First-principles data

anatase polymorph of TiO2 with 1 O-site vacancy and substitution of 2 Ti by In per 24 formula units, lowest-energy configuration found, zero stress, space group Pmm2; HSE06 on r2SCAN+rVV10 geometries (remark: not checked against measurements); calculated band gap 3.70 eV
low-density a-InGaZnO4 (ρ = 5.24 g/cm³), nearest metal to an H on metal at an O vacancy holding one H (charge +1); r2SCAN meta-GGA (remark: such values missed their lab check, which had only other elements; a learned potential made the glass; some sites include a lasting rearrangement of the glass); size of the quadrupole coupling C_Q of ¹¹⁵In (mean over 4 sites where that is In) 252 MHz; size of the quadrupole coupling C_Q of ¹¹⁵In (lowest of 4 sites where that is In) 206 MHz; size of the quadrupole coupling C_Q of ¹¹⁵In (highest of 4 sites where that is In) 317 MHz; scatter (1σ) of the size of the quadrupole coupling C_Q of ¹¹⁵In (over 4 sites where that is In) 49 MHz
an O vacancy near the interface of GeO2 on Ge(001), 4.9 Å into the amorphous GeO2 from interface 2, at a site bonded to 2 Ge; HSE06 hybrid DFT (remark: one site in one model; this method missed its lab check); isotropic Ge-73 hyperfine coupling of the atom with the most spin (charge state +1) -747.7 MHz
organosilicate glass (SiCOH) with CH3/Si = 1 (Si22C22O33H66 model), reaction Si-CH3 + H2O → Si-OH + CH4 of one molecule with one Si-CH3 bond, attack on Si bonded to 3 O and 1 C, cleaving one typical 1.84 Å bond to C that carries 3 H and 1 Si, at 111°, 111° and 111° to that bond; r2SCAN+rVV10 (remark: barely checked against measurements; the glass is a bond-switching model; probably about 0.2 eV too low, to judge by coupled cluster on molecules); transition-state energy (relative to the free gas and the empty glass) 1.77 eV; activation barrier (from the molecule's lowest state beside the bond) 2.35 eV
otherwise clean GaAs(110), reaction H* + H* → H2(g) (recombinative desorption) at two bonded surface atoms (Ga-H and As-H), 1.35 nm² cell; r2SCAN+rVV10; H-H distance at the transition state (a bond that the reaction forms) 1.17 Å; Ga-H distance at the transition state (a bond that the reaction breaks) 1.67 Å; As-H distance at the transition state (a bond that the reaction breaks) 1.82 Å; lower bound on the transition state's imaginary frequency 1093 cm-1
gas-phase dissociation CH2(SiMe3)2 → CH2SiMe3 + SiMe3, parent molecule: bis(trimethylsilyl)methane; CCSD(T)//ωB97X-D3(BJ) (remark: not checked against measurements); bond dissociation energy at 0 K 3.96 eV
SrAg2Si2 (I4/mmm); r2SCAN + Boltzmann transport (remark: this method missed its lab check); phonon-limited resistivity at 673 K (along a) 29.2 μΩ cm; phonon-limited resistivity at 673 K (along c) 18.8 μΩ cm; phonon-limited resistivity at 673 K (averaged over directions) 24.7 μΩ cm
C2_ads → 2 C_ads on IrAl(110) (Al/Ir-term.); harmonic transition-state theory on r2SCAN+rVV10//rev-vdW-DF2 (remark: the same calculation in rev-vdW-DF2 missed its lab check on barriers; the surface itself rearranges; only an estimate, as no saddle converged); log10 of the forward rate constant in s⁻¹ (200 °C) -13.6; log10 of the forward rate constant in s⁻¹ (300 °C) -9.0; log10 of the forward rate constant in s⁻¹ (400 °C) -5.7; log10 of the backward rate constant in s⁻¹ (300 °C, per site at unit coverages) 3.1
α-cristobalite SiO2(101) with 4.9 single silanols per nm², reaction O-Hf(OiPr)3* + H2O → O-Hf(OH)(OiPr)2* + iPrOH (co-reactant's ligand exchange; following O-H* + Hf(OiPr)4 → O-Hf(OiPr)3* + iPrOH; the grafted Hf is bonded to one O and one OH of the surface), 1.63 nm² cell; HSE06-D3(BJ)//r2SCAN+rVV10 (remark: not checked against measurements; the reference surface relaxed to a lower form); adsorption energy before reaction (negative if bound) -0.76 eV; reaction energy (from the separated reactants to the separated products) 0.18 eV; reaction energy (from the separated reactants to the adsorbed products, before desorption) -0.60 eV; desorption energy of the gaseous product 0.77 eV
a single Ru adatom at a B step (with a triangular microfacet), with Mg in every third site of its edge, of Ru(0001); DFT (PBEsol) (remark: the adatom is metastable, as it's lower once it enters or rearranges the surface; functionals disagree on its spin; the added element's arrangement is assumed); distance to the nearest Ru atom (at the step's foot) 2.47 Å; Bader charge (at the step's foot) -0.08 e; magnitude of its Hirshfeld spin moment (at the step's foot) 0.00 μB
He–Nb pair (neutral atoms, isolated), lowest-lying state found, measured from the free-atom dissociation limit; scalar-relativistic PBE0 (remark: not checked against measurements); interaction energy (0.3 Å apart) 744.4 eV; interaction energy (0.35 Å apart) 534.3 eV; interaction energy (0.4 Å apart) 389.1 eV; interaction energy (0.45 Å apart) 286.2 eV; interaction energy (0.5 Å apart) 213.0 eV; interaction energy (0.6 Å apart) 122.5 eV
the reaction TaBr5(g) + 9/2 SiH4(g) → TaSi2(s) + 5/2 SiBr2(g) + 9 H2(g); r2SCAN+rVV10//rev-vdW-DF2 (remark: this method missed its lab check, putting depositions too far uphill); electronic reaction energy 2.48 eV; reaction free energy with each gas at 1 bar (200 °C) -1.32 eV; reaction free energy with each gas at 1 bar (300 °C) -2.04 eV; reaction free energy with each gas at 1 bar (400 °C) -2.77 eV
AuAl (P21/m); RPBE (remark: not checked against measurements); Fermi surface area summed over both spins 22.7 Å⁻²; mean Fermi velocity 11.1 ×10⁵ m/s; density of states at the Fermi level 0.244 states/(eV atom)
amorphous indium gallium zinc oxide with an atomic ratio of In:Ga:Zn = 1:1:4, O atom (bonded to 1 Ga and 3 Zn; 3.79 Å from the defect) at interstitial H (charge -1; as H on metal; nearest metals Zn at 1.7 Å, In at 1.9 Å, Zn at 2.5 Å, In at 2.9 Å and Zn at 3.2 Å); HSE06 on r2SCAN geometries (remark: such values missed their lab check; a learned potential made the glass; usually not the lowest form at this charge); quadrupole coupling C_Q of ¹⁷O 1.72 MHz
hydroxylated α-Al2O3(0001) surface with 15.3 bridging OH groups per nm², band of the antisymmetric Si-C stretch of CH3 bonded to Si (mixed with the rock of CH3 bonded to Si; 2 modes per cell) at the reacting site after the step O-H* + SiMe3(NMe2) → O-SiMe3* + HNMe2, computational cell 1.4 nm² in area; rev-vdW-DF2 (remark: such values missed their lab check in r2SCAN+rVV10; the product may have lower forms); harmonic wavenumber (intensity-weighted mean) 643 cm-1
WCl5/TiN(100), clean surface, non-dissociative adsorption, θ = 0.86 nm⁻²; vdW-DF2 (remark: the same calculation in r2SCAN+rVV10 missed its lab check); adsorption energy (negative if bound) -4.46 eV
an As dangling bond (backed by one As, one Ga and one In) with added H near the interface of Al2O3 on As-terminated In0.5Ga0.5As(001), 0.9 Å into the In0.5Ga0.5As from interface 1, the upper As-terminated (001) face of In0.5Ga0.5As against Al2O3; r2SCAN meta-GGA (remark: one site in one model; a lower structure may be missing; not checked against measurements); binding energy (positive if bound) relative to a free H atom (Fermi level at the VBM of In0.5Ga0.5As) 2.79 eV; binding energy (positive if bound) relative to a free H atom (Fermi level at mid-gap of In0.5Ga0.5As) 2.69 eV; binding energy (positive if bound) relative to a free H atom (Fermi level at the CBM of In0.5Ga0.5As) 2.60 eV
gas-phase dissociative electron attachment e⁻ + Ru(Me-amd) → Ru⁻ + Me-amd, Me-amd: N,N'-dimethylacetamidinato; PBE0-D3(BJ)//ωB97X-D3(BJ) (remark: not checked against measurements; a ground state's spin is unsure; an atom's spin-orbit lowering may be too small); thermochemical threshold energy at 0 K 1.89 eV
bare m-WO3(001) surface, ordered monolayer of the thiol C6H6S (R-SH → RS* + H*, R = phenyl, H* on a surface anion); BEEF-vdW on rev-vdW-DF2 geometries (remark: this kind of calculation missed its lab check; at one density or more, protons moved, so the layer isn't quite the equation's product); packing density with the lowest energy per molecule (out of 1.84 and 3.69) 1.84 molecules/nm²
Al0.75Sc0.25N with 6.25% cation-site Zr doping compensated by 2.08% cation-site vacancies in the layered-hexagonal (h-BN-type) phase, layers held planar, fully relaxed, single Al32Sc12Zr3N48 SQS; r2SCAN meta-GGA (remark: the same calculation in HSE06 missed its lab check); calculated band gap (counting any defect levels) 2.05 eV
tmeda adsorbed on Si-terminated NiSi2(111), tmeda: tetramethylethylenediamine; r2SCAN+rVV10//rev-vdW-DF2 (remark: the same calculation in rev-vdW-DF2 missed its lab check); adsorption energy (negative if bound) -1.73 eV; formation energy (against CH4(g), NH3(g) and H2(g)) 4.75 eV
CoSi2 (Fm-3m), CaF2 structure, [111] tensile test at a constant negative hydrostatic pressure of magnitude 2 GPa, other stresses relaxed, stress and strain zeroed at that pressure; r2SCAN meta-GGA (remark: the structure may change to another form before the highest stress; past the first instability in r2SCAN); transverse strain (along [1-10], at 25% tensile strain) -5.2 %; transverse strain (along [1-10], at 27.5% tensile strain) -5.6 %; transverse strain (along [1-10], at 30% tensile strain) -6.0 %; transverse strain (along [1-10], at 32.5% tensile strain) -6.4 %; transverse strain (along [1-10], at 35% tensile strain) -6.9 %; transverse strain (along [1-10], at 37.5% tensile strain) -7.6 %
the gas-phase dissociation Ni(CO)(PF3) → Ni(CO) + PF3; PBE0-D3(BJ)//ωB97X-D3(BJ) (remark: not checked against measurements); bond dissociation energy at 0 K 1.65 eV
sinoite (Si2N2O), F substitutional on O adjacent to a missing N atom, charge -1, spin 1/2, about C1 symmetry, nucleus: Si with 1 O at 1.63 Å and 3 N at 1.72 to 1.73 Å, 2.99 Å from the atom with the most spin; r2SCAN on HSE06 geometries (remark: the isotropic part lacks core polarization); isotropic ²⁹Si hyperfine coupling a -34.9 MHz; axial ²⁹Si hyperfine coupling b (A∥ = a + 2b) -2.08 MHz